Q: What does PET-OMat-S (machine-learned potential) give for WTi4C5 (space group R-3m)?
A: The volume is 10 Å^3/atom.

Task: estimate the LDA+U result for ordered Ti0.5Zr0.5O2 (space group P-4m2).
Answer: volume 10 Å^3/atom

Q: What does SevenNet-l3i5 (machine-learned potential) give for NaLaTi2O6 (sodium lanthanum titanate) (space group P4/mmm)?
A: The volume is 12 Å^3/atom.

Q: What does PBEsol give for V2TaNbSi4 (space group Pmmm)?
A: The volume is 14 Å^3/atom.